compound	symmetry	case	method	remark	surface energy [J/m2]
K2Na2HgAs2	R-3m	(11-20) surface, 5.3 Å film	r2SCAN+D3(BJ)-ATM	-	0.32
Sr₂In₃Bi₂(110) surface	C2/m	9.5 Å thick layer	N12	doubtful: it includes the strain energy of another functional's geometry	0.40